hydrogen-terminated germanium (111) with one Ge-H bond per top-layer atom, etch step (*Ge)SiI3 + H(g) → *Ge• + SiHI3(g) (H• breaking the last Si-Ge back bond, from the Si side), simulation cell of 1.25 nm²
functional: r2SCAN+rVV10
Si-H distance at the transition state (a bond that the reaction forms): 1.50 Å
Si-Ge distance at the transition state (a bond that the reaction breaks): 2.77 Å
lower bound on the transition state's imaginary frequency: 236 cm-1